DFT results

O₃RuSr in I4/mcm, No. 140 by PBEsol+DMFT → largest local d moment surviving at long times in the paramagnet 1.189 Bohr magnetons, maximum short-time (τ = 0) d-shell moment 1.842 Bohr magnetons
CHfNbSn in P3̄m1, No. 164 by MACE-MPA-0 (machine-learned potential) → lowest zone-centre optic mode frequency (negative when imaginary) 58.35 cm⁻¹
C₃Cr₂Ta₂ in P1̄, No. 2, W_Ta, sublattice concentration 1/10 by PBEsol → substitution energy 1.4 eV
S₃SeVW in Imm2, No. 44, As_S (site 2 of 3), sublattice concentration 1/12 by r²SCAN+D3(BJ) → N(E) within ~0.4 eV of E_F 0.235 states/eV per atom, DOS spin polarization near E_F 15.69 %, total magnetization of the cell 4.408 Bohr magnetons, maximum local spin moment 1.102 Bohr magnetons
HfIrCuAl in F-43m, V substituting for Hf, 1 in 8 by PBEsol → substitution energy 0.9 eV
tetragonal OPd in P4₂/mmc, No. 131, N_O, sublattice concentration 1/16 by optB86b-vdW → calculated E_LUMO − E_HOMO 0.000 eV
Cl₃IPdRb₂(110) in Amm2, No. 38, 4.1 Å thick film by r2SCAN → calculated direct band gap 2.047 eV
Hf₂Se₈SnZr in P3m1, No. 156, In_Sn, sublattice concentration 1/4 by HSE06+D3(BJ) (remark: doubtful) → total magnetization of the cell 1 Bohr magnetons
Mn3Si4 in I4/mmm by MACE-MPA-0 (machine-learned potential) (remark: without LO-TO splitting) → highest-frequency Γ mode without LO–TO splitting 334 cm⁻¹
Al₂InS₈Sr₂V in P4̄2m, No. 111 by vdW-DF → cell volume per atom 26 Å³/atom
H₂HfTe(112̄0) in R3m, No. 160, 5.3 Å thick film by sX-LDA → electron affinity χ 4.3 eV
BaCuN in P1̄, No. 2, V_N⁰ (site 2 of 2), supercell of 36 atoms by r2SCAN → mean outward relaxation of the nearest neighbours around the defect -0.048 Å, maximum displacement of a host atom from its unrelaxed position 0.126 Å
MnO₈Sc₂Te in Cmmm, No. 65, vanadium substitutional on Te, sublattice concentration 1/4 by PBEsol (remark: doubtful) → total magnetization of the cell 11 Bohr magnetons
Sc6RuGa2 in P-62m, (10-10) surface, 13.2 Å film by HSE06 → N(E) within ~0.2 eV of E_F 0.776 states/eV per atom
Cd₂SSe₃Zn₂ in Amm2, No. 38, Te_Se (site 2 of 2), sublattice concentration 1/12 by HSE06 → calculated largest E_g near the Fermi energy 1.737 eV, calculated E_LUMO − E_HOMO 1.737 eV
Br₆In₂KSc in R3, No. 146, Pb_In (site 2 of 2), sublattice concentration 1/6 by r2SCAN → substitution energy 1.2 eV
Mn₂O₆Pb in P3̄1m, No. 162 by PBEsol (remark: not the ground state; without LO-TO splitting) → highest-frequency Γ mode without LO–TO splitting 627 cm⁻¹
Cd₆MgSeTe₆ in R3m, No. 160 by HSE06 → calculated largest E_g near the Fermi energy 1.571 eV, calculated E_LUMO − E_HOMO 1.571 eV
As₃Se₄ in R3̄m, No. 166, 2D slab, 1-layer-thick film by rev-vdW-DF2 → cleaving energy 0.4 J m-2
Al₃Hf₃IrSi₂ in P31m, No. 157, Sb_Si, sublattice concentration 1/6 by LDA → N(E) within ~0.4 eV of E_F 0.621 states/eV per atom
MnAuAg in I4mm, (110) surface, 9.4 Å film by HSE06 (remark: doubtful: it includes the strain energy of another functional's geometry) → surface energy per unit area 0.9 J m-2
Au₃Sb₂Sn₂ in P1̄, No. 2 by OFR2 → N(E) within ~0.4 eV of E_F 0.410 states/eV per atom
InO₄V-I, Ag_In (site 2 of 2), sublattice concentration 1/4 by PBEsol → total magnetization of the cell 2 Bohr magnetons, maximum local spin moment 0.720 Bohr magnetons
Zn₃Zr₂ in P4/mbm, No. 127, V_Zn⁰ (9-fold site), supercell of 30 atoms by r²SCAN+SOC → N(E) within ~0.4 eV of E_F 0.526 states/eV per atom
Zr5NbC6 in C2/m by PET-OMat-S (machine-learned potential) → ΔH_f -0.9 eV atom⁻¹
Al₂In₂PSb₃ in P1, No. 1 by r2SCAN → cell parameter a 4.384 Å, b lattice parameter 7.565 Å, length of lattice vector c 7.596 Å
Ba4TeI4 in C2/m by HSE06 (remark: doubtful: it includes the strain energy of another functional's geometry) → ΔH_f -1.8 eV atom⁻¹
MgRu₂V in P4/mmm, No. 123 by PBEsol → cell volume per atom 14 Å³/atom
AgCuIn₄Sb₂Se₄ in C222, No. 21 by PET-MAD-S 1.6 (machine-learned potential) → ΔH_f -0.4 eV atom⁻¹
NiRu₄(001) in Immm, No. 71, 19.6 Å thick film by PBEsol → surface energy per unit area 3.1 J m-2
MoNb₅(010) in Cmmm, No. 65, 6.8 Å thick film by LDA (remark: doubtful: it includes the strain energy of another functional's geometry) → surface energy per unit area 2.7 J m-2
SrP3 in C2/m by r2SCAN → cell parameter a 11.54 Å, b lattice parameter 7.449 Å, length of lattice vector c 8.610 Å